Simulation summary

* bixbyite indium(III) oxide (space group Ia-3), defect pair of Mo substituting for In and an interstitial F atom, charge +1, spin 1/2, on the In site with 6 O at a mean 2.19 Å, about C1 symmetry, nucleus: Mo with 6 O at 1.85 to 2.18 Å and 1 F at 2.07 Å, part of the defect and with the most spin: PBEsol on HSE06 geometries (remark: transition-metal guests' couplings missed their lab check; the orbital term is left out, and may be large) isotropic ⁹⁵Mo hyperfine coupling a 61.4 MHz, axial ⁹⁵Mo hyperfine coupling b (A∥ = a + 2b) 31.1 MHz